DFT results

[PW6B95-D3(BJ)//ωB97X-D3(BJ)] reactant complex of the gas-phase ligand exchange Ru(Me-amd)2(CO)2 + SiH2Cl2 → Ru(Me-amd)Cl(CO)2 + SiH2ClN(C(CH3)(NCH3))(CH3), singlet; Me-amd: N,N'-dimethylacetamidinate (remark: not checked against measurements): ΔH(298 K) relative to separated reactants = -42.2 kJ mol⁻¹
[ωB97M-V//ωB97X-D3(BJ)] the product complex of the gas-phase ligand exchange Pt(MeCp)(CH3)3 + AlH(CH3)2 → PtH(MeCp)(CH3)2 + Al(CH3)3, singlet (remark: not checked against measurements): ΔH(298 K) relative to separated reactants = -101.9 kJ mol⁻¹
[r²SCAN-D4//ωB97X-D3(BJ)] pre-reaction complex of the gas-phase oxidative addition W(CO)5 + H2O → WH(OH)(CO)5, total electron spin 0 (remark: not checked against measurements): ΔH(298 K) relative to separated reactants = -89.4 kJ mol⁻¹
[ωB97M-V//ωB97X-D3(BJ)] reactant complex (RC) for Al(CH3)3 + Si(OH)(OSiH3)3 → Al(CH3)2(OH) + Si(CH3)(OSiH3)3 in the gas phase, singlet; second reactant: a molecular model of a lone silanol; surface modeled: silica (remark: not checked against measurements): ΔH(298 K) relative to separated reactants = -75.4 kJ mol⁻¹
[PBE0-D3(BJ)//ωB97X-D3(BJ)] reactant-side complex in the gas-phase protolytic ligand exchange TaF5 + (CH3)2NNH2 → Ta(CH3N(CH3)NH)F4 + HF, total electron spin 0 (remark: not checked against measurements): ΔH(298 K) relative to separated reactants = -130.1 kJ mol⁻¹
[r²SCAN-D4//ωB97X-D3(BJ)] pre-reaction complex of the gas-phase protolysis BBr3 + CH3OH → BBr2OCH3 + HBr, total electron spin 0 (remark: not checked against measurements): ΔH(298 K) relative to separated reactants = -52.7 kJ mol⁻¹
[ωB97M-V//ωB97X-D3(BJ)] reactant complex of the gas-phase reaction HN(CH3)2 + Si(O)(OSiH3)2 → Si(OH)(OSiH3)2(N(CH3)2), singlet; second reactant: a molecular model of a silanone, which is an Si=O; surface modeled: silica (remark: not checked against measurements): ΔH(298 K) relative to separated reactants = -170.2 kJ mol⁻¹
[ωB97M-V//ωB97X-D3(BJ)] reactant complex of the gas-phase oxidative addition Ru(CH3)Cp(CO) + HCl → RuH(CH3)CpCl(CO), total electron spin 0 (remark: not checked against measurements): ΔH(298 K) relative to separated reactants = -49.0 kJ mol⁻¹